Computed values

Formula  Space group  Case  Theory  Remark  Result
cubic scandium sesquioxide  #206  N atom occupying an O lattice site (N_O), total magnetic moment 2 μB for q = +3 and 1 μB for q = +2  HISS  one charge is never the lowest (negative U); this method missed its lab check  (3+/2+) triple donor level above the valence band 1.64 eV; (3+/2+) triple donor level below the conduction band 5.01 eV
indium zinc oxide (amorphous, 2 In per 1 Zn)  -  Zn atom (bonded to 4 O at 1.93 to 2.09 Å), undefected host, quenched structure no. 5  LAK on r²SCAN geometries  such values missed their lab check; a learned potential made the glass  zinc-67 quadrupolar coupling C_Q 29.5 MHz
gaseous Ru(CO)2(PMe3)  -  name: dicarbonyl(trimethylphosphine)ruthenium  G0W0@ωB97X-D3(BJ)//ωB97X-D3(BJ)  not checked against measurements  electron binding energy of occupied level 13, numbered downward from the highest with degenerate levels taken together 14.8 eV; electron binding energy of occupied level 14, numbered downward from the highest with degenerate levels taken together 15.0 eV; electron binding energy of occupied level 15, numbered downward from the highest with degenerate levels taken together 15.4 eV; electron binding energy of occupied level 16, numbered downward from the highest with degenerate levels taken together 15.5 eV; electron binding energy of occupied level 17, numbered downward from the highest with degenerate levels taken together 15.8 eV; electron binding energy of occupied level 18, numbered downward from the highest with degenerate levels taken together 17.5 eV
reaction W((CH3)3CN)2(N(CH3)2)2(g) + 2 Zn(C2H5)2(g) → W(s) + 2 Zn(g) + 2 CH3C(CH2)CH3(g) + 4 C2H4(g) + 4 HCN(g) + 7 H2(g)  -  -  RPBE//rev-vdW-DF2  this method missed its lab check, putting depositions too far uphill  reaction energy (electronic) 11.17 eV; Gibbs free energy change at 200 °C for gaseous reactants and products each at 1 bar -1.33 eV; Gibbs free energy change at 300 °C for gaseous reactants and products each at 1 bar -3.50 eV; Gibbs free energy change at 400 °C for gaseous reactants and products each at 1 bar -5.68 eV
amorphous In-Zn oxide (In:Zn = 1:3)  -  O atom (neighbours Zn at 1.92 Å (which has 4 O), Zn at 1.96 Å (3 O), In at 2.12 Å (5 O), Zn at 2.27 Å (3 O); 2.71 Å from the defect) at interstitial H (charge -1; as H on metal; nearest metals Zn at 1.6 Å, Zn at 1.7 Å, In at 3.0 Å, Zn at 3.0 Å and In at 3.1 Å)  r2SCAN  such values missed their lab check; a learned potential made the glass; the structure isn't a minimum in HSE06; usually not the lowest form at this charge  ¹⁷O quadrupole coupling constant (C_Q) 3.62 MHz; electric field gradient asymmetry parameter 0.50
bare β-Si3N4 (0001) surface  -  Ta atom (bonded to 4 N and H, and to N of the surface) of intact adsorbed Ta(NtBu)(NEt2)3, surface concentration Γ = 0.67 nm⁻²  PBEsol ΔSCF on r²SCAN+rVV10 geometries  its lab check passed, but had no case like this; the surface is metastable, as it has a lower form; its calibration, in a metal, may not carry over; less sure for a transition metal in a compound  Ta 4f7/2 binding energy (referenced to the vacuum level of the adsorbate-free surface, calibrated to one measured line) 30.20 eV
CuAl2  I4/mcm  free-standing 1.12 nm thick (101) film, 18 atomic layers, both faces Al-terminated and cut 0.34 Å above the next Cu layer, with 4.3 N atoms/nm² adsorbed in an ordered layer on the top face, 300 K, current along [010]  PBEsol on rescaled r²SCAN geometries  not checked against measurements; partly reconstructed from the ideal cut  conductance per unit width in the ballistic limit 6.74 G₀/nm; ballistic conductance normalised to cross-sectional area 0.464 ×10¹⁵ S/m²; conductance per unit cross section relative to bulk in the ballistic limit 0.486; CRTA conductivity divided by the bulk value at identical τ 0.245
ZnSnO3 glass  -  reaction Zn-O + NH3 → Zn-NH2 + H-O of one molecule with one Zn-O bond, at one 2.1 Å bond picked as typical, with the attacked Zn bonded to 6 O, and the leaving O to 3 Zn and 1 Sn at angles of 89°, 107° and 148° to the bond, with the molecule beside it, before it reacts  r²SCAN+rVV10  a learned potential made the glass; other bonds change too  QTAIM charge of the attacked Zn center 1.33 e; net atomic charge of the leaving O from Bader analysis -1.26 e; Bader charge on the N atom of the molecule -1.34 e; Bader charge on the transferred H atom 0.45 e
magnesium monoxide  #225  B-Ti pair (B_Mg–Ti_Mg), charge +2, spin 1/2, about C1 symmetry, nucleus: O with 1 Ti at 2.09 Å and 5 Mg at 2.11 to 2.12 Å, 2.09 Å from the atom with the most spin  HSE06  -  isotropic ¹⁷O hyperfine constant A_iso 0.91 MHz; ¹⁷O dipolar hyperfine coupling T (A∥ = a_iso + 2T) -3.98 MHz; e²qQ/h for ¹⁷O 0.84 MHz; asymmetry parameter η 0.65; Voronoi spin population of the atom 0.027 electrons; N_p↑ − N_p↓ in the atom's PAW sphere 0.009 electrons
isolated Mn adatom at the B-type step (triangular microfacet) on Pd(111)  -  -  PBEsol  -  energy change on moving from the terrace to the foot of the step -0.831 eV
the aqueous equilibrium [TeO(OH)2(H2O)2] + C2H2O4 ⇌ [Te(C2HO4)(OH)3(H2O)2]  -  ligand, in any protonation state: oxalate  ωB97M-V/SMD//B3LYP-D4 with 12 explicit outer waters  not checked against measurements, and ωB97M-V/SMD's mean absolute error on binding constants is 2.5 log units  decadic logarithm of K_eq at 25 °C 1.8; standard Gibbs energy of reaction (Δ_rG°) at 25 °C -10.1 kJ mol⁻¹
ferroelectric orthorhombic (Pca2_1) Hf0.5Zr0.5O2(111) sandwiched between short-circuited Rh(111) electrodes  -  ferroelectric: ordered alloy, 10 cation layers, single domain, electrodes: FCC Rh strained to the ferroelectric, interfaces: abrupt, polarization reference: cubic fluorite  PBEsol on r²SCAN+rVV10 geometries  the same calculation in HSE06 missed its lab check  electron barrier height for polarization directed away from the interface 1.80 eV; conduction-band offset from the electrode Fermi level (P toward the interface) 1.89 eV; p-type Schottky barrier with polarisation pointing away from the interface 2.22 eV; hole barrier height for polarization directed toward the interface 2.13 eV
orthorhombic Sb2Se3  Pnma  Mg on Sb's site, on the 4c site with 6 Se neighbours at a mean 2.95 Å, with the pure elements as reservoirs  rev-vdW-DF2 with HSE06 band edges  not checked against measurements  energy of defect formation with the Fermi level at the gap centre -1.52 eV; most stable charge state with the Fermi level at midgap -1 e
wurtzite zinc monoxide  -  Cr atom occupying a Zn lattice site (Cr_Zn), 1 × 10^20 defects per cm^3, each with charge +1 and 3 unpaired electrons, no phonon scattering by free carriers  HSE06 (partly with r²SCAN force constants) + T-matrix and Boltzmann transport  the same calculation in r2SCAN missed its lab check on dopants that give free carriers; leaves out scattering by the defect's spin or reorientation; the longest shear waves are probably too slow  mean rate of pure mass-difference scattering of phonons by defects at 0.5 THz 0.00045 ns⁻¹; mean rate of pure mass-difference scattering of phonons by defects at 1 THz 0.0068 ns⁻¹
VAl3  I4/mmm  D022 structure, in tension along [001], other stresses relaxed  r2SCAN  not checked against measurements; run without spin, though a magnetic state lies lower at the highest stress; in r2SCAN an instability sets in before the peak  ε_eng at peak tensile stress 25 %
anatase (titanium(IV) oxide)  -  Sc atom occupying a Ti lattice site (Sc_Ti), total magnetic moment 0 μB for q = +1 and 1 μB for q = 0  r2SCAN  the same atoms are lower as another defect; the spin is unsure; may be a broken-symmetry spin state; from an extrapolated curve; such values missed their lab check  E(q = +1, R_eq of q = 0) − E(q = +1, R_eq of q = +1) 0.68 eV; electron–phonon coupling strength (Huang–Rhys factor) in charge state +1, from the geometry of charge state 0 16
clean Al(111) single-crystal surface  -  ordered monolayer of the alcohol C8H18O (R-OH → RO* + ½ H2, R = octyl), Γ = 3.63 molecules nm⁻², 1/cell  rev-vdW-DF2  this kind of calculation missed its lab check  film thickness from the topmost atom of the uncoated substrate to the topmost atom of the monolayer, ignoring hydrogen 8.6 Å
gaseous SiF3(NEt2)  -  name: (diethylamino)trifluorosilane  G0W0@ωB97X-D3(BJ)//ωB97X-D3(BJ)  not checked against measurements  electron binding energy of occupied level 18, numbered downward from the highest with degenerate levels taken together 20.5 eV; electron binding energy of occupied level 19, numbered downward from the highest with degenerate levels taken together 21.4 eV; electron binding energy of occupied level 20, numbered downward from the highest with degenerate levels taken together 23.6 eV; electron binding energy of occupied level 21, numbered downward from the highest with degenerate levels taken together 24.9 eV; electron binding energy of occupied level 22, numbered downward from the highest with degenerate levels taken together 28.6 eV; electron binding energy of occupied level 23, numbered downward from the highest with degenerate levels taken together 37.4 eV
clean Ge(001) 2×1  -  reaction In (second layer) + Ge (top layer) → In (top layer) + Ge (second layer) (direct exchange between the top two layers; the two bonded atoms swap places directly, with no adatom or vacancy to help), lateral cell area of 2.56 nm²  RPBE//r²SCAN+rVV10  not checked against measurements; the reference surface relaxed to a lower form  activation energy E_a 0.39 eV
SiH3SiH2(ads) on Si-precovered Mo(321) with an Si areal density of 5.4 × 10^14 cm⁻²  -  lateral cell area: 1.11 nm²  RPBE//rev-vdW-DF2  the same calculation in rev-vdW-DF2 missed its lab check on clean surfaces; a bond is so stretched that an adsorbate may be little more than its pieces; an adsorbate has partly split; an adsorbed state may be short-lived; the clean surface was searched harder than the layer  ΔΔE_ads vs. clean surface (positive = weaker binding) 0.61 eV
SiH3/Si-terminated Mo3Si(110) with an O precoverage of 5.9 nm⁻²  -  lateral cell area: 1.35 nm²  RPBE//rev-vdW-DF2  the same calculation in rev-vdW-DF2 missed its lab check on clean surfaces  ΔE_f [SiH4(g)/H2(g) reference] -0.55 eV; ΔΔE_ads vs. clean surface (positive = weaker binding) 0.13 eV
ZrO2(-111) (monoclinic, hydroxylated, 4.5 bridging OH/nm²)  -  band of the Hf-O stretch of O bonded to Hf and Zr (one mode per cell) at the reacting site before the step O-HfCl3* + H2O → O-HfCl2(OH)* + HCl (earlier: HfCl4 binds at O-H and loses Cl as HCl), A_cell = 1.3 nm²  r²SCAN+rVV10  such values missed their lab check in r2SCAN+rVV10  ν̃_harm 737 cm^-1; ω_harm (D in place of H) 740 cm^-1
α-aluminum(III) oxide  -  Cl-Hf pair (Cl_O–Hf_Al), charge +1, spin 1/2, about C1 symmetry, nucleus: Al with 5 O at 1.77 to 2.04 Å and 1 Cl at 2.13 Å, 4.06 Å from the atom with the most spin  r²SCAN on HSE06 geometries  -  ²⁷Al C_Q -6.00 MHz; Voronoi spin population of the atom 0.017 electrons
shorted capacitor of tetragonal (P42/nmc) ZrO2 (100) between RuAl(110) electrodes  -  8 cation planes thick, clamped to the polar phase's lattice, pseudocubic indices, fourfold axis in the plane along the polar phase's long axis, CsCl-type RuAl strained to fit the film, abrupt single-domain model  PBEsol on r²SCAN+rVV10 geometries  the same calculation in HSE06 missed its lab check  (φ_n,top + φ_n,bottom)/2 0.91 eV; Φ_Bp (mean of top and bottom interfaces) 3.12 eV
a C vacancy near the interface of nitrided SiO2 on the polar faces of 4H-SiC  -  0.8 Å into the 4H-SiC from interface 2, the C face, (000-1), of 4H-SiC against nitrided SiO2, at a site bonded to 1 O + 3 Si  HISS  one site in one model; a metastable level in HSE06; the same calculation in HSE06 missed its lab check  (+1/0) charge transition level above the VBM of 4H-SiC 1.02 eV
AlSb (F-43m) at a substitutional Mg doping level of 2.7×10²⁰ cm⁻³ (Al-site dopant fraction x = 1.56%)  -  periodic doping, neutral charge state, lattice vectors held at pristine r2SCAN+rVV10 values, SOC off  r2SCAN  the same calculation in HSE06 missed its lab check  calculated ΔE_g (undoped host, same hole density, jellium background) 0.009 eV; m*_opt (undoped host + jellium, same hole concentration) 0.401 m₀; bare plasma energy of the undoped host with the same number of holes in jellium 0.959 eV
wurtzite AlN  P63mc  C on N's site next to a vacancy of N, charge +1, Cs symmetry, local vibrational mode: the only one, mainly a stretch of Al-C  r2SCAN  may lie within the host's longitudinal optical band  KE(defect C)/KE(mode) 0.70; mode kinetic energy fraction on Al at 1.85 Å from the defect's C 0.13; mode kinetic energy fraction on Al at 1.90 Å from the defect C atom (higher value of 2 such neighbors) 0.03; mode kinetic energy fraction on Al at 1.90 Å from the defect C atom (lower value of 2 such neighbors) 0.02; angle between the c axis and the displacement of the defect C atom 80 deg
amorphous In-Ga-Zn oxide (In:Ga:Zn = 10:1:1)  -  In atom (with a share of the trapped electrons; neighbours O at 2.14, 2.20, 2.22 and 2.35 Å; nearest metal In at 2.92 Å; 1.78 Å from the defect) at an O vacancy with one H 2.1 Å away (charge -1; as H on metal; the missing O was bonded to 3 In and 1 Zn; the metals nearest to the vacant site are In at 1.6 Å, In at 1.8 Å, Zn at 2.4 Å, In at 2.8 Å and In at 3.5 Å)  HSE06 on r²SCAN geometries  such values missed their lab check, which had only other elements; a learned potential made the glass; it may ionize in a larger cell; metals trap two of the electrons, and in HSE06 such forms are almost never as stable as charge +1  ¹¹⁵In NQCC (C_Q) -231 MHz; electric field gradient asymmetry parameter 0.43
short-circuited Mo(110)/wurtzite Al0.67Sc0.33N(0001)/Mo(110) capacitor  -  8 cation planes thick, ordered alloy with zigzag chains of the rarer cation, bcc Mo strained to fit the film, abrupt single-domain model, with 1/3 N removed for each outermost cation at its top interface, polarized toward the top interface  r²SCAN+rVV10  not checked against measurements  change in conduction band offset at the top electrode relative to the stoichiometric interface -0.40 eV
hydroxylated (0001) surface of hexagonal La2O3 with 10.0 OH groups per nm²  -  surface O atom (bonded to 3 La, and to Zr of the adsorbate; 0.9 Å below the adsorbate-free surface's top heavy atom) beside the adsorbed product of the step O-H* + ZrCl4 → O-ZrCl3* + HCl, surface concentration Γ = 0.83 nm⁻²  r²SCAN ΔSCF on r²SCAN+rVV10 geometries  its lab check passed, but had no case like this; one of several forms of this termination; the surface is metastable, as it has a lower form; the substrate's O line converged slowly; the product may have lower forms  O 1s XPS shift due to initial-state effects, measured from the substrate's own peak 0.81 eV
hydroxylated rutile SnO2(110) with 4.7 terminal and 4.7 bridging OH per nm²  -  Ga atom (in C2H5Ga; bonded to C, and to 4 O of the surface) of the adsorbed product of the step O-H* + O-GaEt2* → (O)2GaEt* + C2H6 (earlier: GaEt3 binds at O-H and loses Et as C2H6), surface concentration Γ = 0.78 nm⁻²  r²SCAN ΔSCF on r²SCAN+rVV10 geometries  not checked against measurements; the product may have lower forms  Ga 2p3/2 BE shift relative to Ga with 3 C neighbors in free GaEt3 molecules 0.26 eV; initial-state part of the Ga 2p3/2 shift (relative to Ga bonded to 3 C in gaseous GaEt3) 0.96 eV; final-state (screening) part of the Ga 2p3/2 shift (relative to Ga bonded to 3 C in gaseous GaEt3) -0.70 eV
the aqueous cleavage of the Zr-O bond of Zr(OH)3-OZr(OH)3 (a cluster model of ZrO2) by F⁻  -  1 further explicit water, etchant at 1 mol/L, a path on which the metal first binds the new group  ωB97M-V/SMD//B3LYP-D4  this method missed its lab check; the metal has fewer neighbors than in many solids, so may react far more easily than its film; the metal may hold too few waters; with so few waters the barrier may be far off; ωB97M-V's barriers on metals are below measured ones; forms with a further bridge, which can be much lower, were left out  Gibbs energy of activation at 25 °C taken as the largest increase from the reactants or any preceding minimum 61.3 kJ mol⁻¹; log10 of the Eyring rate constant per bond (s⁻¹) at 25 °C and 1 M etchant 2.0